| Compound | Space group | Case | Theory | ⟨d$_{NN}$⟩ [Å] | Vertical distance between the film's topmost and bottommost nuclei [Å] | min. internuclear distance [Å] |
|---|---|---|---|---|---|---|
| hexagonal YCuSi | P$\bar{6}$m2 | (11$\bar{2}$0) face, 8.1 Å thin film | r²SCAN | 2.503 | 5.976 | 2.275 |